crystal  space group  theory  bulk modulus [GPa]
Y2ZnCu  Fm-3m, #225  GGA-PBE  66